Task: estimate the DFT (r2SCAN) result for NbH (Fm-3m, no. 225).
Answer: formation energy per atom -0.15 eV/atom

Task: estimate the DFT (PBEsol) result for LiNi2Be (Fm-3m).
Answer: square-wire resistivity ρ (w = 8 nm, T = 300 K) 20.3 micro-ohm cm

Q: What does self-consistent phonons (a learned potential corrected by PBEsol, on DFT's structure as the potential relaxed it when warm) give for LaRhGe (I41md, no. 109) (temperature: 300)?
A: The lowest static phonon frequency in the superlattice at 300 K (SCPH, PBEsol-corrected potential) is 16 cm^-1, the lowest static phonon frequency among modes that double the unit cell at 300 K from SCPH using a potential corrected to PBEsol is 26 cm^-1, the static frequency ω of the lowest-lying q = 0 optical phonon at T = 300 K by SCPH on a PBEsol-corrected potential is 39 cm^-1, the anharmonicity measure σ at 300 K (SCPH, PBEsol-corrected potential) is 0.28, the average atomic volume at 300 K calculated within SCPH on a PBEsol-corrected potential is 22.06 Å³ per atom and the F_vib(300 K) from SCPH with a PBEsol-corrected MLIP is -52.6 meV/atom.

Task: estimate the DFT (PBEsol) result for olivine-type Ca2SiS4 (window: 120 400).
Answer: dominant Raman peak position (120–400 cm⁻¹ window) 388 cm^-1, scattering efficiency S of the strongest band at Raman shifts from 120 to 400 cm⁻¹ 322.3 10⁻⁹ per cm and steradian, total Raman dS/dΩ (non-LO modes, 120–400 cm⁻¹) 726.4 10⁻⁹ per cm and steradian, integrated intensity of the strongest Raman peak between 120 and 400 cm⁻¹ relative to the whole spectrum 39 % and maximum phonon frequency ω_max at the Gamma point (no NAC) 532 cm^-1

Task: estimate the r²SCAN+rVV10 result for GaS (C2/m, no. 12).
Answer: formation energy per atom -0.70 eV/atom
Experiment gives GaS (P63/mmc) a formation enthalpy of -50 kcal/mol (298 K).

Task: estimate the DFT (r2SCAN) result for KBaRu4As4 (Cmmm, no. 65).
Answer: volume-normalized absorption cross-section of a small spherical particle in water, averaged over λ = 700–1350 nm 6.8 μm² per μm³ and volume-normalized absorption cross-section of a small spherical particle in water, averaged over λ = 400–700 nm 15.9 μm² per μm³

Q: What does phonons alone in PBEsol, at 300 K give for CsLa2Te3 (P-3m1, no. 164)?
A: The electron MFP at 300 K is 5.6 nm.

Task: estimate the r²SCAN, quasi-harmonic to first order result for MgIrSn (F-43m).
Answer: average linear CTE at 300 K (r2SCAN) 9.3 ppm/K, mean linear CTE (300–1000 K, r2SCAN) 9.8 ppm/K, mode-averaged Grüneisen parameter at 300 K calculated with the r²SCAN functional 1.60 and constant-volume thermal pressure coefficient at 300 K from the r2SCAN functional 3.13 MPa/K

Task: estimate the DFT (r2SCAN) result for AgAuF2 (I-42d, no. 122).
Answer: volume 14.8 Å³ per atom

Task: estimate the r²SCAN+D4 result for Al2ZrTe4Cl2 (P-3m1, no. 164).
Answer: net magnetic moment μ 0.00 μB per atom

Task: estimate the DFT (r2SCAN) result for Ruddlesden–Popper NaNdTiO4 (P4/nmm, no. 129).
Answer: ρ 5.14 g/cc and energy relative to competing phases -2 meV/atom

Q: What does r²SCAN+rVV10 give for LiBF4 (I41/amd, no. 141)?
A: The static dielectric constant ε0 is 10.7.

Task: estimate the DFT (r2SCAN) result for NaPbSeBr (P4/nmm, no. 129).
Answer: splitting between the top two valence bands at the VBM 0.49 eV, minimum energy separation to the next conduction band for states near the CBM 0.00 eV, smallest energy separation to the next band among states near the valence band maximum 0.11 eV and direction-averaged effective mass of electrons or holes, whichever is heavier (r2SCAN) 0.23 m_0

Q: What does r²SCAN, for the best-conducting or the mean polarisation give for SrPt2P (P6222, no. 180)?
A: The lowest plasmon excitation energy (polarization-averaged or polarized along the best-conducting direction) is 12.15 eV.

Task: estimate the r²SCAN, of the electrons alone, at long wavelengths result for Na2CaMgF6 (P21/c, no. 14).
Answer: optical refractive index 1.396 and birefringence magnitude 0.003

Task: estimate the r²SCAN+rVV10 with independent particles and HSE06's gap, where absorption reaches 1 per μm result for Zn2B2O5 (Cm, no. 8) (gap: HSE06, wavelength: 589, thickness: 500) (remark: by direct transitions alone, 0.35 eV above the indirect gap).
Answer: threshold energy hν for an absorption coefficient of 1 per micron 5.54 eV

Task: estimate the DFT (r2SCAN) result for HfMnB4 (P6/mmm, no. 191).
Answer: formation energy per atom -0.68 eV/atom

Q: What does hybrid DFT (HSE06) give for SnAs2Te3I2 (R-3m, no. 166)?
A: The calculated Eg is 0.86 eV.

Task: estimate the DFT (r2SCAN) result for ordered SeBr1.5Cl1.5 (P-1, no. 2) (element: Se).
Answer: mean Se 3d5/2 core-level shift due to screening 0.34 eV

Q: What does DFT (r2SCAN) give for K2CdP2O7 (C2/c, no. 15)?
A: The maximum phonon frequency ω_max at the Gamma point (no NAC) is 1160 cm^-1, the dominant Raman peak position (120–400 cm⁻¹ window) is 258 cm^-1, the scattering efficiency S of the strongest band at Raman shifts from 120 to 400 cm⁻¹ is 25.5 10⁻⁹ per cm and steradian, the total Raman dS/dΩ (non-LO modes, 120–400 cm⁻¹) is 39.9 10⁻⁹ per cm and steradian and the integrated intensity of the strongest Raman peak between 120 and 400 cm⁻¹ relative to the whole spectrum is 17 %.

Q: What does r²SCAN+U give for RaBaNi2O6 (P-6m2, no. 187)?
A: The volume is 13.6 Å³ per atom.

Q: What does DFT (r2SCAN) give for Tc6CoGe (Pmm2, no. 25)?
A: The volume is 13.7 Å³ per atom.

Q: What does r²SCAN, averaged at 300 K give for Mn2ZnAs2 (P42/nmc)?
A: The direction-averaged hole mass is 1.24 m_0.

Q: What does DFT (r2SCAN) give for SrRhGe3 (I4mm, no. 107)?
A: The calculated Eg is 0.00 eV.

Task: estimate the DFT (r2SCAN) result for PaRu3C (Pm-3m, no. 221).
Answer: formation energy per atom -0.33 eV/atom

Task: estimate the DFT (r2SCAN) result for Cr2Se2S (C2/m, no. 12).
Answer: formation energy per atom -0.86 eV/atom

Task: estimate the hybrid DFT (HSE06) result for CaB2C4 (Amm2, no. 38).
Answer: calculated Eg 0.33 eV

Q: What does DFT (r2SCAN) give for Na3MoN3 (Cc, no. 9) (remark: without LO-TO splitting)?
A: The highest-frequency Γ mode without LO–TO splitting is 954 cm^-1.

Task: estimate the DFT (r2SCAN) result for NaRh2NbO6 (C2/m, no. 12).
Answer: net magnetic moment μ 0.00 μB per atom

Task: estimate the DFT (r2SCAN) result for Ti2TaSi (I-4, no. 82).
Answer: net magnetic moment μ 0.00 μB per atom

Q: What does DFT (r2SCAN) give for ZrVO3(PO4) (C2/m, no. 12)?
A: The net magnetic moment μ is 0.00 μB per atom.

Q: What does DFT (r2SCAN) give for ScGa3O6 (Pna21, no. 33)?
A: The volume is 10.8 Å³ per atom.